Crystal, Space group, Case, Theory, Remark, Result
Pt₅AgSi, P4/mmm, "neutral H interstitial (Hᵢ), 28 atoms per supercell, pure elements as reference", r2SCAN, -, formation energy 0.18 eV
Mg₅MnS₆, C2/m, "neutral F interstitial (Fᵢ), periodic cell with 36 atoms", r2SCAN, -, total spin magnetic moment of the cell 14 μB; largest single-site spin moment (m_max) 4.481 μB
AuSn(1 0 0), Pnma, 4.3 Å thick layer, LDA, doubtful, work function Φ 4.59 eV
AgCuAl₂Se₄(1 0 0), I4̄2m, 8.4 Å thick layer, PET-OMat-S (machine-learned potential), -, surface formation energy 0.81 J m⁻²
SrTl₂O₂, R3̄m, "Hg-on-Tl substitution (HgTl), 1 out of 14", LDA, -, theoretical widest gap in the density of states around EF 0.988 eV; theoretical energy gap between occupied and unoccupied states 0.091 eV
HfRhPtZn, I4̄m2, -, rMS-RPBEl, -, DOS within ~0.4 eV of EF 0.286 states/eV per atom
Hf₄S₅SeTe₂, Pm, "freestanding sheet, 1 layer thick", rev-vdW-DF2, -, E_f -1.37 eV/atom
ordered W₀.₅Mo₀.₅O₃, Pm, "freestanding sheet, 1 layer thick", HSE06@PBE, -, theoretical Eg 2.87 eV
ScInN2, Pmc21, "Sn substituting for Sc, 1 in 8", r2SCAN+D3(BJ), -, substitution energy 4.58 eV
ordered InP₀.₅As₀.₅(1 0 0), Pmn2₁, 10.6 Å thick layer, PBEsol, -, ionization potential 5.01 eV
rubidium copper trichloride (RbCuCl₃), I4/mcm, "(1 0 0) surface plane, 3.5 Å thick layer", PBEsol, "doubtful: the k-mesh, or the interpolation on it, may be too coarse", DOS within ~0.2 eV of EF 0.009 states/eV per atom
silver chromium thiophosphate (AgCrP₂S₆), P2/c, "freestanding sheet, 1 layer thick", HSE03, not the ground state; doubtful, directionally averaged hole effective mass (harmonic mean) 3.241 mₑ
Hf₅ZrRu₆(0 1 0), Cmmm, 20.5 Å thick layer, r2SCAN, -, average nearest-neighbor distance 2.751 Å; distance between the top and bottom atomic planes of the slab 18.39 Å; minimum interatomic distance 2.631 Å
Cs4Sn3PbBr12, I4/m, -, r2SCAN, -, cell volume per atom 39.6 Å³/atom
SrGe2P2, R-3m, "sheet, 1 layer", HSE06, -, theoretical Eg 1.22 eV
Ca2ScRh7P3, I-4m2, "neutral Rh vacancy (site 2 of 4), 26-atom cell", r2SCAN, -, mean outward relaxation of the nearest neighbours around the defect 0.088 Å; maximum host-atom displacement Δr_max 0.175 Å
Nb₄N₅, I4/m, "Ag-on-Nb substitution (AgNb), 1 out of 16", r2SCAN+SOC, -, DOS within ~0.4 eV of EF 0.176 states/eV per atom
MgCd3O4, Cmmm, "neutral Mg vacancy, 32-atom cell, from the pure elements", TM, -, formation energy 6.88 eV
ordered AlP₀.₅Sb₀.₅, Cm, "Se-on-P substitution (SeP) (site 1 of 3), 11.1% Se doping", HSE06, -, theoretical widest gap in the density of states around EF 1.255 eV; theoretical energy gap between occupied and unoccupied states 0.000 eV
Pb₂ZnSnTe₄, P4/mmm, -, r2SCAN, -, a 4.503 Å; lattice parameter c 12.54 Å; crystal density 7.245 g/cc; average nearest-neighbor distance 3.028 Å; average distance between Zn and its 6 nearest neighbours 3.089 Å
D019 WIr₃(101̄1), P6₃/mmc, 12.9 Å thick layer, PBEsol, -, DOS within ~0.2 eV of EF 0.802 states/eV per atom
Ca3PdGa3Ge2, P31m, "neutral Pd-on-Ge antisite, 54-atom cell", r2SCAN, -, mean outward relaxation of the nearest neighbours around the defect -0.022 Å; maximum host-atom displacement Δr_max 0.072 Å
RuIrCu, P4/nmm, "(101) surface, 10.4 Å film", HSE06, -, DOS within ~0.2 eV of EF 0.668 states/eV per atom
BaHfS3, Cmcm, -, HSE06, doubtful, electron band mass 0.48 mₑ
AuAg₂Sn, P4/mmm, "neutral Ag-on-Au antisite (AgAu), periodic cell with 32 atoms", r2SCAN, -, DOS within ~0.4 eV of EF 0.291 states/eV per atom
LaNi2In, P63/mmc, "Y substituting for La, 1 in 8", r2SCAN, -, substitution energy -0.01 eV
Ca₂LaBiO₆, R3̄, -, MS1, -, E_f -2.47 eV/atom
potassium metaniobate (KNbO₃), Amm2, "Cd-on-K substitution (CdK), 1 out of 6", r2SCAN, -, a 3.980 Å; b-axis lattice constant 5.652 Å; lattice parameter c 5.681 Å; relative change in volume per atom -1.785 %
Sc3Se, Pnma, -, PBEsol, -, DOS within ~0.4 eV of EF 1.063 states/eV per atom
MgPd₆Ag₅(0 1 0), Cmmm, 18.0 Å thick layer, PBEsol, -, work function Φ 4.90 eV
NbMo₅Pt₂, P4̄m2, -, HSEsol, -, DOS within ~0.4 eV of EF 0.718 states/eV per atom
ordered NbS₀.₅Se₁.₅, P6̄m2, "neutral S vacancy defect (VS), 36 atoms per supercell, pure elements as reference", HSE06+D3(BJ), doubtful: it includes the strain energy of another functional's geometry, formation energy 2.47 eV